DFT results

wurtzite GaN with compensating vacancies on 4.17% of the cation sites and compensating vacancies on 4.17% of the N sites, stress-free, Ga46N46 cell; DFT (PBEsol); lattice parameter a: 3.194 angstrom; unit-cell parameter c: 5.210 angstrom
first transition state in the aqueous oxidation of the Si-Ge bond of Si(OSiH3)(GeH3)2-GeH3 (a cluster model of SiGe under its native oxide) by H2O2, 3 further explicit waters, etchant at 1 mol/L, multistep oxidation; at this point: Si-O forms and 2 H transfers; ωB97M-V/SMD//B3LYP-D4; Wiberg bond index of the Si–Ge bond to the leaving group: 0.92; IAO-derived charge of the silicon center: 0.68 e; IAO charge on the leaving Ge: 0.19 e; WBI of the forming Si–O bond: 0.36
gas-phase ion-pair formation e⁻ + ZnH(NMe2) → ZnH⁺ + NMe2⁻ + e⁻; r²SCAN-D4//ωB97X-D3(BJ) (remark: not checked against measurements); 0 K thermochemical limit for the reaction: 10.45 eV
*AlH<sub>2</sub> → *AlH + *H on the Al/Rh-terminated RhAl(110) facet; rev-vdW-DF2; TS Al···H distance (bond cleavage): 2.56 angstrom; magnitude of the imaginary vibrational wavenumber at the saddle point, slab kept rigid: 339 cm^-1; Bader charge on the adsorbate in the transition state (net): 0.90 e; ΔZPE‡ (forward): -0.04 eV
amorphous SiO2 with 4.1 Si-CH3 per nm², surface C atom (bonded to 3 H, and to O of the adsorbate; 1.2 Å below the adsorbate-free surface's top heavy atom) beside reacted atomic O (turned into CH3O (with CH3 from the slab, on Si)), coverage 0.69 per nm²; r²SCAN ΔSCF on r²SCAN+rVV10 geometries (remark: its lab check passed, but had no case like this; one small patch, and a learned potential made the glass; other products may be lower); C 1s BE (vs. E<sub>vac</sub> of the adsorbate-free surface, one-point calibration to experiment): 291.45 eV
monoclinic InGaZnO<sub>4</sub> (indium gallium zinc oxide) in P2/m, Al substituting for Ga next to Al substituting for Zn, Ga and Zn ordered in rows, charge +1, atom: Al with 5 O at 1.79 to 2.22 Å, part of the defect; HSE06 ΔSCF on r²SCAN geometries (remark: such values missed their lab check, which had only other elements); Al 2p BE shift referenced to the aluminum-on-gallium defect with charge 0: 0.64 eV
the reaction Mo(OH)Cl* → Mo(OH)* + Cl* on Mo/N-terminated β-Mo2N(001); RPBE//rev-vdW-DF2 (remark: this method puts whole depositions too far uphill); reaction energy at infinite separation of the adsorbed species: 0.35 eV
NH<sub>3</sub> on clean Mo(110), non-dissociative adsorption, θ = 0.89 nm⁻²; r²SCAN+rVV10; adsorption-induced deformation energy of the surface: 0.10 eV; deformation energy of the adsorbate: 0.01 eV; E<sub>int</sub> between the deformed adsorbate and surface: -1.33 eV; E<sub>c</sub>^nl contribution to E<sub>ads</sub>: -0.17 eV; zero-point energy change upon adsorption (ΔZPE): 0.10 eV; highest adsorbate harmonic frequency: 3542 cm^-1
isolated neutral C–Tc diatomic system, lowest-energy state found, with respect to the isolated atoms; scalar-relativistic CCSD(T) (remark: not checked against measurements); interaction energy ΔE<sub>int</sub> at 0.45 Å: 731.2 eV; interaction energy ΔE<sub>int</sub> at 0.5 Å: 541.8 eV; interaction energy ΔE<sub>int</sub> at 0.6 Å: 310.1 eV; interaction energy ΔE<sub>int</sub> at 0.7 Å: 178.8 eV; interaction energy ΔE<sub>int</sub> at 0.8 Å: 101.9 eV; interaction energy ΔE<sub>int</sub> at 0.9 Å: 55.63 eV
Hf<sub>0.5</sub>Zr<sub>0.5</sub>O<sub>2</sub> with the monoclinic P21/c structure and 6.25% cationic substitution by Ge, film constrained in plane to the (001) net of the polar phase, biaxially strained by -2%, own lowest-energy orientation, alloy modeled by one Hf<sub>15</sub>Zr<sub>15</sub>Ge<sub>2</sub>O<sub>64</sub> SQS; HSE06 on r²SCAN+rVV10 geometries (remark: not checked against measurements); relative energy with respect to the ferroelectric Pca2_1 film: -55.0 meV per formula unit
HfN in Fm-3m, Au migration by the vacancy mechanism, on N's site, paired with a vacancy of N; PBEsol on r²SCAN geometries (remark: not checked against measurements); E<sub>b</sub>(solute–vacancy), with E<sub>b</sub> > 0 for attraction: 0.14 eV
gaseous VOF2⁻, triplet, anion of: difluorooxovanadium; ωB97X-D3(BJ); harmonic vibrational frequency of mode 1 of 6 (ascending order): 174 cm^-1; harmonic vibrational frequency of mode 2 of 6 (ascending order): 176 cm^-1; harmonic vibrational frequency of mode 3 of 6 (ascending order): 221 cm^-1; harmonic vibrational frequency of mode 4 of 6 (ascending order): 541 cm^-1; harmonic vibrational frequency of mode 5 of 6 (ascending order): 581 cm^-1; harmonic vibrational frequency of mode 6 of 6 (ascending order): 1002 cm^-1